Calculated properties

Task: estimate the r²SCAN+rVV10 result for SrAl2Te4 in I422 (at 300 K).
Answer: median speed of heat-carrying phonons along the highest-κ direction 1.5 km s⁻¹ and κ-weighted median phonon lifetime for transport along the most conductive direction 7.8 ps

Q: What does r²SCAN+rVV10 give for TiS3 (titanium trisulphide) in P21/m (at 600 K)?
A: The median speed of heat-carrying phonons along the highest-κ direction is 3.1 km s⁻¹ and the κ-weighted median phonon lifetime for transport along the most conductive direction is 3.6 ps.

Q: What does r2SCAN give for B19 MoPt (at 600 K)?
A: The median speed of heat-carrying phonons along the highest-κ direction is 1.9 km s⁻¹ and the κ-weighted median phonon lifetime for transport along the most conductive direction is 5.4 ps.

Q: What does r²SCAN+U give for AgNiF3 in Cmcm (at 300 K)?
A: The median speed of heat-carrying phonons along the lowest-κ direction is 1.5 km s⁻¹ and the median phonon scattering time for heat-carrying modes in the direction of poorest heat conduction is 8.0 ps.

Task: estimate the r²SCAN+rVV10 result for InSiS3 in C2/m (at 300 K).
Answer: median speed of heat-carrying phonons along the highest-κ direction 2.3 km s⁻¹ and κ-weighted median phonon lifetime for transport along the most conductive direction 2.9 ps

Q: What does r2SCAN give for NdPS in Pnma (at 600 K)?
A: The median speed of heat-carrying phonons along the lowest-κ direction is 1.9 km s⁻¹ and the median phonon scattering time for heat-carrying modes in the direction of poorest heat conduction is 9.7 ps.

Q: What does r²SCAN+rVV10 give for Tl2Sc2TeS6 in C2/m (at 300 K)?
A: The median speed of heat-carrying phonons along the highest-κ direction is 1.3 km s⁻¹ and the κ-weighted median phonon lifetime for transport along the most conductive direction is 2.4 ps.

Task: estimate the r²SCAN+rVV10 result for WTe2 (tungsten(IV) telluride) in P-6m2 (at 600 K).
Answer: median speed of heat-carrying phonons along the highest-κ direction 1.8 km s⁻¹ and κ-weighted median phonon lifetime for transport along the most conductive direction 28 ps

Task: estimate the r²SCAN+U result for BaV4O9 in P2/c (at 600 K).
Answer: median speed of heat-carrying phonons along the lowest-κ direction 1.7 km s⁻¹ and median phonon scattering time for heat-carrying modes in the direction of poorest heat conduction 7.2 ps

Task: estimate the r²SCAN+rVV10 result for GaSiSe in R-3m (at 300 K).
Answer: median speed of heat-carrying phonons along the highest-κ direction 2.1 km s⁻¹ and κ-weighted median phonon lifetime for transport along the most conductive direction 69 ps

Task: estimate the r²SCAN+rVV10 result for Na2TeBr6 in R-3 (at 300 K).
Answer: median speed of heat-carrying phonons along the highest-κ direction 0.98 km s⁻¹ and κ-weighted median phonon lifetime for transport along the most conductive direction 5.4 ps

Q: What does r2SCAN give for TiAl3 (titanium trialuminide) in I4/mmm (at 300 K)?
A: The median speed of heat-carrying phonons along the highest-κ direction is 2.5 km s⁻¹ and the κ-weighted median phonon lifetime for transport along the most conductive direction is 10 ps.

Task: estimate the r2SCAN result for BaNi2S4 in P21/m (at 600 K).
Answer: median speed of heat-carrying phonons along the highest-κ direction 1.6 km s⁻¹ and κ-weighted median phonon lifetime for transport along the most conductive direction 5.3 ps

Q: What does r2SCAN give for Ag3Mg2PtO6 in C2/m (at 300 K)?
A: The median speed of heat-carrying phonons along the highest-κ direction is 3.2 km s⁻¹ and the κ-weighted median phonon lifetime for transport along the most conductive direction is 50 ps.

Q: What does r²SCAN+rVV10 give for CuSeO3 (cupric selenite) in P21/c (at 600 K)?
A: The median speed of heat-carrying phonons along the highest-κ direction is 2.0 km s⁻¹ and the κ-weighted median phonon lifetime for transport along the most conductive direction is 4.8 ps.

Task: estimate the r2SCAN result for LiBeBO3 in P-1 (at 600 K).
Answer: median speed of heat-carrying phonons along the lowest-κ direction 2.6 km s⁻¹ and median phonon scattering time for heat-carrying modes in the direction of poorest heat conduction 4.7 ps

Task: estimate the r2SCAN result for PbCuP2O7 in P21/c (at 300 K).
Answer: median speed of heat-carrying phonons along the lowest-κ direction 1.1 km s⁻¹ and median phonon scattering time for heat-carrying modes in the direction of poorest heat conduction 9.6 ps

Q: What does r2SCAN give for CaAlGeF in P4/nmm (at 600 K)?
A: The median speed of heat-carrying phonons along the highest-κ direction is 1.9 km s⁻¹ and the κ-weighted median phonon lifetime for transport along the most conductive direction is 1.6 ps.

Task: estimate the r²SCAN+rVV10 result for Cu(O2)F in C2221 (at 600 K).
Answer: median speed of heat-carrying phonons along the highest-κ direction 3.8 km s⁻¹ and κ-weighted median phonon lifetime for transport along the most conductive direction 2.1 ps

Task: estimate the r²SCAN+U result for Cu2CoSiO5 in C2/m (at 300 K).
Answer: median speed of heat-carrying phonons along the highest-κ direction 3.3 km s⁻¹ and κ-weighted median phonon lifetime for transport along the most conductive direction 13 ps

Task: estimate the r²SCAN+rVV10 result for RbIn3S5 in P2/m (at 300 K).
Answer: median speed of heat-carrying phonons along the highest-κ direction 1.5 km s⁻¹ and κ-weighted median phonon lifetime for transport along the most conductive direction 2.0 ps

Task: estimate the r2SCAN result for YAu2(SO4)4 in C2/m (at 300 K).
Answer: median speed of heat-carrying phonons along the highest-κ direction 1.8 km s⁻¹ and κ-weighted median phonon lifetime for transport along the most conductive direction 4.3 ps

Q: What does r2SCAN give for Ta2Pt3S8 in Pbam (at 300 K)?
A: The median speed of heat-carrying phonons along the lowest-κ direction is 1.2 km s⁻¹ and the median phonon scattering time for heat-carrying modes in the direction of poorest heat conduction is 97 ps.

Task: estimate the r²SCAN+rVV10 result for CsDyZnSe3 in Cmcm (at 600 K).
Answer: median speed of heat-carrying phonons along the highest-κ direction 1.3 km s⁻¹ and κ-weighted median phonon lifetime for transport along the most conductive direction 4.3 ps